Computed values

the (001) tetragonal strontium bismuth tantalum oxide surface (top layer 2 O, then Ta, from the bulk band edges) was studied in HSE06 hybrid DFT, where its VBM depth below vacuum equals 7.50 eV.
Within HSE06 hybrid DFT, the (011) TiGa2O5 surface in #63 (top layer half a plane of O, then GaTiO, from the bulk band edges) is found to have a VBM depth below vacuum of 8.03 eV.
Within HSE06 hybrid DFT, the (110) AlAgSeS surface in #24 (top layer Se, then AgAl, from the bulk band edges) is found to have a VBM depth below vacuum of 6.62 eV.
the (101) Cu2BaO3 surface in #65 (top layer Cu2BaO3, then Cu2BaO3, from the bulk band edges) was studied in r2SCAN meta-GGA, where its VBM depth below vacuum equals 4.05 eV.